First-principles data

gaseous Mo(vtms)(CO)5⁻, doublet, in loosely held pieces, anion of: pentacarbonyl(vinyltrimethylsilane)molybdenum by ωB97X-D3(BJ) => zero-point energy 5.304 eV
gaseous FeCpMe(CO)2⁺, doublet, cation of: dicarbonyl(cyclopentadienyl)(methyl)iron by ωB97X-D3(BJ) => zero-point energy 3.808 eV
gaseous InF3(CO)⁻, doublet, in loosely held pieces, anion of: carbonyltrifluoroindium by ωB97X-D3(BJ) => zero-point energy 0.279 eV, lowest harmonic wavenumber ν̃_min 17 cm^-1, highest harmonic vibrational frequency 2224 cm^-1
gaseous As(SMe)3, name: tris(methanethiolato)arsine by ωB97X-D3(BJ) => zero-point energy 3.244 eV